First-principles data

Within r²SCAN+rVV10, calcium and tungsten co-doped Hf0.5Zr0.5O2, monoclinic P21/c polymorph, 3.12% and 3.12% of cation sites respectively (stress-free, one quasi-random Hf15Zr15CaWO64 cell) is found to have a density of 7.932 g/cm³ and an effective polar phonon frequency of 342 cm-1.